amorphous SiO2 with 4.1 OH per nm², intact adsorbed InMe3, coverage 0.69 per nm² / r2SCAN on r2SCAN+rVV10 geometries (remark: one small patch, and a learned potential made the glass; the surface is metastable, as it has a lower form) / adsorbate-induced vacuum level shift relative to the adsorbate-free surface -0.17 eV
H–Si(100)(2×1) with one Si–H bond per dimer atom, adsorbed product of the step Si-H* + Ru(EtCp)(dmpd) → Si-Ru(EtCp)* + Hdmpd (dmpd = 2,4-dimethylpentadienyl), coverage 0.85 per nm² / r2SCAN on r2SCAN+rVV10 geometries (remark: the product may have lower forms) / adsorbate-induced vacuum level shift relative to the adsorbate-free surface -0.85 eV
pristine am-InGaZnO$_4$ surface, reacted SiH4 (split into SiH3 (on O) and H (on Ga)), coverage 0.86 per nm² / r2SCAN on r2SCAN+rVV10 geometries (remark: one small patch, and a learned potential made the glass; other products may be lower) / adsorbate-induced vacuum level shift relative to the adsorbate-free surface -0.04 eV
bare β-Si$_3$N$_4$ (0001) surface, reacted H2S (split into SH (on Si) and H (on N)), coverage 0.67 per nm² / r2SCAN on r2SCAN+rVV10 geometries (remark: the surface is metastable, as it has a lower form; other products may be lower) / adsorbate-induced vacuum level shift relative to the adsorbate-free surface 0.03 eV
a-Al$_2$O$_3$ (7.2 OH/nm²), intact adsorbed MoOCl4, coverage 0.90 per nm² / r2SCAN on r2SCAN+rVV10 geometries (remark: one small patch, and a learned potential made the glass; the surface is metastable, as it has a lower form) / adsorbate-induced vacuum level shift relative to the adsorbate-free surface 0.71 eV
clean AlN(10$\bar{1}$0) surface, reacted InMe3 (split into CH3In (on N) and 2 × CH3 (on Al)), coverage 1.08 per nm² / r2SCAN on r2SCAN+rVV10 geometries (remark: other products may be lower) / adsorbate-induced vacuum level shift relative to the adsorbate-free surface -0.42 eV
OH-terminated m-HfO$_2$($\bar{1}$11) (terminal OH: 2.3 nm⁻², bridging OH: 2.3 nm⁻²), adsorbed product of the step (O)2Hf(NMe2)2* + H2O → (O)2Hf(NMe2)(OH)* + HNMe2 (earlier: Hf(NMe2)4 binds at O-H and loses NMe2 as HNMe2, then the grafted group loses NMe2 as HNMe2 to another O-H), coverage 0.76 per nm² / r2SCAN on r2SCAN+rVV10 geometries (remark: the product may have lower forms) / adsorbate-induced vacuum level shift relative to the adsorbate-free surface -0.36 eV
Ge(100)-p(2×2) (clean, buckled dimers), intact adsorbed MeOH, coverage 0.78 per nm² / r2SCAN on r2SCAN+rVV10 geometries / adsorbate-induced vacuum level shift relative to the adsorbate-free surface -0.51 eV